First-principles data

* wurtzite AlN in P63mc, Mg on Al's site next to a vacancy of Al, charge -1, spin 3/2, about Cs symmetry, nucleus: N with 3 Al at 1.84 Å, 3.23 Å from the atom with the most spin: r2SCAN on HSE06 geometries (remark: in a test radical the isotropic part was over 25% off the all-electron value) isotropic hyperfine parameter A_iso of ¹⁴N 12.3 MHz, axial part b of the ¹⁴N hyperfine interaction (A∥ = a_iso + 2b) 5.94 MHz
* h-BN in P63/mmc, B on N's site next to Be on B's site, at the measured lattice, charge 0, spin 1/2, about Cs symmetry, nucleus: N with 3 B at 1.45 to 1.47 Å, 2.51 Å from the atom with the most spin, mean of 2 alike: HSE06 isotropic hyperfine parameter A_iso of ¹⁴N 0.05 MHz, axial part b of the ¹⁴N hyperfine interaction (A∥ = a_iso + 2b) 1.01 MHz, atomic spin population (Voronoi partitioning) 0.016 electrons, atomic p spin population ρp (PAW sphere) 0.009 electrons